bare Mo(110), C atom (in C14H20HfO; bonded to 2 C and Hf, and to Mo of the surface) of reacted Hf(MeCp)2Me(OMe) (rearranged), coverage 0.65 per nm² by PBEsol ΔSCF on r2SCAN+rVV10 geometries (remark: not checked against measurements; other products may be lower) → core-level C 1s binding-energy shift (relative to C bonded to H, 2 C and Hf in gaseous Hf(MeCp)2Me(OMe), a mean over 4 such atoms, after adding the adsorbate-free surface's work function) -1.69 eV
a-Ga-Zn-O (cation ratio Ga:Zn = 1:5), O atom (bonded to 3 Zn at 1.90 to 1.93 Å), defect-free, quenched sample 3 by LAK on r2SCAN geometries (remark: such values missed their lab check; a learned potential made the glass) → ¹⁷O quadrupole coupling C_Q (eQV_zz/h) 4.03 MHz
ordered Hf₀.₅Zr₀.₅O₂ (space group Pc, no. 7), (Hᵢ–C(O)) defect complex, on the O site with 1 Hf + 2 Zr neighbours at a mean 2.11 Å, net spin 0 μB at charge +3 and 1 μB at charge +2, in a metastable form at charge +2 by HISS (remark: it has rearranged away from the named sites; one charge is never the lowest (negative U); the carrier changes its orbital on the way; the host also self-traps holes; such barriers missed their lab check, and real ones can be far lower) → classical barrier to hole trapping by the defect in charge state +2, from configuration-coordinate curves 0.17 eV, ΔEb for h⁺ capture (Marcus), initial charge state +2 0.09 eV
β-Ga2O3 (space group C2/m), N on O's site next to a vacancy of Ga, on the Ga site with 4 O neighbours at a mean 1.84 Å and the O site with 3 Ga neighbours at a mean 1.87 Å, net spin 1 μB at charge -1 and 0 μB at charge -2, in a metastable form at charge -2 by DD-r2SCAN (remark: one charge is never the lowest (negative U); the host also self-traps holes; such barriers missed their lab check, and real ones can be far lower) → ΔEb for h⁺ capture (Marcus), initial charge state -2 1.19 eV
TS of the protolysis SiCl(CH₃)(NH₂)₂(g) + NH₃(g) → SiCl(NH₂)₃(g) + CH₄(g), singlet path by ωB97X-D3(BJ) → modulus of the imaginary frequency ω‡ 1466 cm-1, silicon–hydrogen interatomic distance for the additional bond joining the reactants 1.87 Å, MBO(Si–H) for the additional bond between reactants 1 and 2 0.16, overall charge on the first reactant's atoms by Hirshfeld (stockholder) partitioning -0.18 e
O diffusion along the symmetric tilt grain boundary of hcp Ru with boundary plane (112̄4) and tilt axis [11̄00] by r2SCAN (remark: this method missed its lab check) → Q along [11̄00] (formation + migration) 1.33 eV, Q along [224̄3̄] (formation + migration) 1.30 eV, change in diffusion activation energy from bulk to boundary (direction of lowest activation energy) 0.17 eV, minimum Qgb plus segregation energy, relative to lattice diffusion -1.79 eV
fluorinated monoclinic HfO2(001), with 7.6 bridging F per nm², then modified (added HF: 5.7 per nm²), recoil ejection of H2O from the surface, kick along the outward normal to the group H2O as a whole, which has 1 O-Hf bond to the surface and whose O lies 0.31 Å below the highest atom, 1.06 nm² cell at 0 K by r2SCAN+rVV10 on r2SCAN geometries (remark: not checked against measurements) → neutral H₂O removal energy at frozen geometry 1.93 eV
a-In-Ga-O (cation ratio In:Ga = 1:5), O atom (bonded to 3 Ga; 3.87 Å from the defect) at interstitial H (charge -1; as a hydroxyl; nearest metals Ga at 2.3 Å, Ga at 2.7 Å, Ga at 2.7 Å, Ga at 2.7 Å and In at 2.8 Å) by r2SCAN (remark: such values missed their lab check; a learned potential made the glass; metals trap two of the electrons, and in HSE06 such forms are almost never as stable as charge +1; includes a lasting rearrangement of the glass; the sign means little, as η is near 1) → ¹⁷O quadrupole coupling C_Q (eQV_zz/h) 3.76 MHz, quadrupolar asymmetry 0.97
Mo₂C (molybdenum carbide) (space group Pbcn, no. 60), vacancy-assisted La migration, on Mo's site, paired with a vacancy of Mo, axes a < c < b, rich limits set by the pure elements or spontaneous vacancies, ignoring other compounds by optB86b-vdW on r2SCAN geometries (remark: the same calculation in r2SCAN missed its lab check; diffusion in real samples may be far faster) → activation energy for diffusion including vacancy formation in the molybdenum-rich limit 4.62 eV, activation energy for diffusion including vacancy formation in the carbon-rich limit 4.34 eV
Ge(OH)₃–OGe(OH)₃ + H2O (aqueous Ge–O cleavage, GeO₂ cluster model), 1 further explicit water, in pure water, associative path by r2SCAN-D4/SMD//B3LYP-D4 (remark: this method missed its lab check) → ΔG(separated reactants → reactant complex) at 25 °C 3.1 kJ/mol, Gibbs free energy change for forming the intermediate adduct from the separated reactants at 25 °C 23.0 kJ/mol, G_rel of the second TS (Ge–O bond rupture with 2 H transfers, 25 °C, isolated reactants = 0) 54.6 kJ/mol, ΔG of the product complex vs. separated reactants (25 °C) 10.6 kJ/mol
gaseous SnCl4(PH3), name: tetrachloro(phosphine)tin by G0W0@ωB97X-D3(BJ)//ωB97X-D3(BJ) (remark: not checked against measurements) → binding energy of occupied level 8, counted from the highest, with levels of like energy grouped 17.1 eV, binding energy of occupied level 9, counted from the highest, with levels of like energy grouped 22.5 eV, binding energy of occupied level 10, counted from the highest, with levels of like energy grouped 24.4 eV, binding energy of occupied level 11, counted from the highest, with levels of like energy grouped 25.0 eV, binding energy of occupied level 12, counted from the highest, with levels of like energy grouped 25.7 eV
amorphous In-Ga oxide (In:Ga = 1:2), O atom (neighbours Ga at 1.89 Å (which has 4 O), Ga at 1.91 Å (4 O), Ga at 1.92 Å (4 O); 1.83 Å from the defect) at an O vacancy holding one H (charge +1; as H on metal; the missing O was bonded to 1 In and 3 Ga; nearest metals Ga at 1.9 Å, Ga at 1.9 Å, Ga at 2.2 Å, In at 2.3 Å and Ga at 3.4 Å) by r2SCAN ΔSCF (remark: not checked against measurements; a learned potential made the glass; without the cell's charged background, about 0.2 eV higher per unit of positive charge) → O 1s core-level shift (CLS) from the mean O binding energy in the pristine film 1.06 eV